Calculated properties

compound	space group	functional	mean distance from Fe to its 12 nearest neighbours [Å]
MnFe2PtNi4	Amm2, #38	r2SCAN meta-GGA	2.566